Computed values

HfGe2 (Cmcm), dilute In solute / r²SCAN (remark: it replaces Ge; with a chemical potential of -0.06 eV for the replaced atom) / solution enthalpy referenced to the pure solute element: 0.33 eV
ordered AgGaSe1.5S0.5(20-1) (No. 5), terminated by Se over Ga, from the bulk band edges / r²SCAN / electron affinity (EA): 4.76 eV
yttrium oxycyanamide(0001) (No. 164), terminated by O over Y / r²SCAN / out-of-plane displacement of outer oxygen atoms (positive away from the slab centre): 0.04 Å
SnxHf1−xSe2 (x = 0.111) (No. 164), statistically disordered mixed crystal / r2SCAN+rVV10 / mean first-shell distance R for Sn–Se pairs: 2.71 Å / mean first-shell distance R for Hf–Se pairs: 2.67 Å
monoclinic zirconia, Cl–O defect pair (Cl(O)–O(i)) / HSE (remark: Cl_O–O_i(+3) has rearranged away from the named sites) / total magnetization for charge state q = +3: 0 Bohr magnetons
CaFeTi2O6(100) (No. 137), terminated by 3 O over O, from the bulk band edges / r2SCAN+U / VBM depth below vacuum: 5.44 eV
CaMgB14 (No. 74), Si-for-B substitution (Si(B)), site 8h at 0 0.14 0.38, in the growth that favours it most / r2SCAN with HSE06 band edges / defect formation enthalpy with the Fermi energy at midgap: 2.07 eV
YGe2(110) (No. 65), terminated by a half-occupied layer of Ge over Ge and Ge / r²SCAN / out-of-plane displacement of outer germanium atoms (positive away from the slab centre): -0.07 Å